{"formula": "AgNb2O4Br3", "sg": "Cmm2, No. 35", "xc": "r²SCAN+rVV10", "energy of formation [eV per atom]": -1.96}
{"formula": "PrPd2Hg6Bi", "sg": "I4/mmm, No. 139", "xc": "r²SCAN+rVV10", "energy of formation [eV per atom]": -0.30}